{"formula": "CsRb(NH2)2", "sg": "Pm", "xc": "r2SCAN with spin–orbit coupling", "spin splitting of the valence band [meV]": 0.00, "linear-in-k valence-band spin-splitting parameter [eV Å]": 0.06, "CB spin splitting [meV]": 0.00}
{"formula": "strontium selenide SrSe", "sg": "P63/mmc, #194", "xc": "r2SCAN with spin–orbit coupling", "spin splitting of the valence band [meV]": 0.00, "linear-in-k valence-band spin-splitting parameter [eV Å]": 0.00, "CB spin splitting [meV]": 0.00, "k-linear conduction-band spin-splitting coefficient [eV Å]": 0.00}